Simulation summary

formula  case  method  remark  result
amorphous phase of CaMgSi2O6  reaction Mg-O + NH3 → Mg-NH2 + H-O of one molecule with one Mg-O bond, for the bond with the lowest-energy transition state found  r2SCAN+rVV10  barely checked against measurements; a learned potential made the glass; probably about 0.2 eV too low, to judge by coupled cluster on molecules; the search is unsure in glasses with a metal; not counting bonds whose product is barely a minimum  activation barrier ΔE‡ referenced to the molecule's most stable precursor state at the bond 1.29 eV
clean (110) surface of W  reaction NH2* → NH* + H* (ligand's decomposition on a metal; following NH3 → NH2* + H), A = 1.13 nm² per surface cell  r2SCAN+rVV10  not checked against measurements  activation barrier 0.52 eV; reverse activation energy 1.60 eV
(100)-oriented MgO with a clean surface  ligand transfer O* + NbCl5 → O-NbCl4* + Cl*, which hands Cl to a top Mg atom (originally bonded to 5 O), surface area of 1.41 nm² per cell  r2SCAN+rVV10  not checked against measurements; a higher saddle may lie on the way; the ligand ends on another atom; the saddle may be that of another motion  reaction barrier with respect to the adsorbed reactant 1.49 eV; saddle-point energy relative to the separated reactants -1.20 eV; reverse activation energy 0.19 eV
silicon (100)-(2×1) with a single chlorine on each dimer atom  etch step (*O)(*Si)(*SiCl)SiCl + Cl(g) → (*O)(*SiCl)SiCl2 + *Si• (Cl• breaking the Si-Si back bond; O inserted in one of its back bonds), surface area of 1.18 nm² per cell  r2SCAN+rVV10  this method missed its lab check on barriers; no saddle was found; semilocal DFT tends to lower or remove radicals' barriers; the barrier from the intact adsorbed state is unknown  activation energy from the initial state 0.00 eV
H-terminated Ge(110) (one H per surface Ge atom)  etch step (*Ge)(*GeH)2Ge• + CH3F(g) → (*Ge)(*GeH)2GeF + CH3(g) (the dangling bond taking F from CH3F), simulation cell of 1.36 nm²  HSE06-D3(BJ)//r2SCAN+rVV10  this method missed its lab check on barriers; semilocal DFT tends to lower or remove radicals' barriers  reaction barrier measured from the adsorbed initial state 1.21 eV; saddle-point energy relative to the separated-reactant asymptote 1.04 eV; backward barrier from the surface-bound products 1.09 eV; overall activation barrier including desorption (largest uphill energy difference from any state to a later one) 1.21 eV
clean (11-20) surface of InN  reaction H2O(g) → OH* + H* (dissociative adsorption; OH goes to the In atom and H to the N atom) at two bonded surface atoms (bare In and bare N), A = 1.40 nm² per surface cell  ωB97M-V//r2SCAN+rVV10  r2SCAN+rVV10 missed its lab check on barriers; a higher saddle may lie on the way  activation energy with respect to the adsorbed reactant 1.00 eV; ΔE_TS with reactants at infinite separation as reference -0.41 eV; reverse activation energy 1.28 eV
otherwise clean (110)-oriented AlAs surface  reaction AsH2C(CH3)3(g) + Cl* → AsHC(CH3)3* + HCl(g) (exchange with a surface group; the molecule's H atom bonds to the surface group's Cl atom, and the rest of the molecule stays on the surface) at a surface Al atom, H adsorbed on a neighbouring As atom, 1.36 nm² slab cell  HSE06-D3(BJ)//r2SCAN+rVV10  not checked against measurements; no saddle was found  activation energy with respect to the adsorbed reactant 2.53 eV
OH- and H-covered AlN(10-10), each outermost Al bearing one OH and each outermost N one H  reaction O-H* + Si2Cl6 → O-Si(SiCl3)Cl2* + HCl (first ligand exchange; SiCl3 = trichlorosilyl), A = 0.93 nm² per surface cell  r2SCAN+rVV10  this method missed its lab check on barriers; a barrierless path may exist; a lower path may exist  activation energy with respect to the adsorbed reactant 0.41 eV; ΔE_TS with reactants at infinite separation as reference -0.26 eV; reverse reaction barrier measured from an intermediate 1.13 eV; overall barrier height, largest energy difference between any state and a later, higher one, counting desorption 0.57 eV